TiRh4Al5 (P4/mmm), neutral Al vacancy (site 2 of 3), 40-atom cell by r2SCAN meta-GGA -> density of states within about 0.4 eV of the Fermi level 0.342 states/eV per atom
BaAl2S4 (No. 125) by r2SCAN+SOC -> calculated smallest direct gap 4.311 eV [experiment: BaAl2S4 (cubic, Pa-3): band gap = 4.1 eV]
BaSrRu2O6 (I-42m) by DFT (PBEsol) -> net magnetic moment 0.32 μB per atom
CsScCdCl6 (No. 149), neutral V_Cl defect, 27-atom simulation cell by DFT (PBEsol) -> net spin moment of the cell 0.991 μB, largest spin moment on one atom 0.209 μB